Simulation summary

[HLE17] ZrSi2C3 (space group Imm2): CBM effective mass = 0.41 m₀
[DFT (PBEsol)] In3BP4 (space group P-4m2): Debye temperature derived from elastic moduli = 336.5 K
[DFT (PBEsol)] NaRhSe2 (space group R-3m), fixed NaRhS2 cell: calculated E_g (direct) = 0.779 eV
[DFT (PBEsol)] TiNb5W2Al4 (space group I4mm): lowest zone-centre optic mode frequency (negative when imaginary) = 44.02 cm^-1
[HSE06+D3(BJ)] In2Ga2Se2STe (space group Cm): calculated band-gap energy = 1.26 eV
[DFT (PBEsol)] K3Ta2BiO9 (space group P-3m1), ε_biax = +0.75% in the (0001) plane: lowest zone-centre optic mode frequency (negative when imaginary) = 128.5 cm^-1
[r2SCAN+SOC] Sc6Bi2SbS3 (space group C2/m): calculated band-gap energy = 0.00 eV
[SevenNet-0 (machine-learned potential)] Mg2Cd3Se3Te2 (space group R3m) (remark: without LO-TO splitting): maximum zone-center phonon frequency (no LO-TO splitting) = 283 cm^-1